DFT results

r²SCAN+rVV10 run on Sn2BiTe [#166] finished: average volume per atom = 31 Å³/atom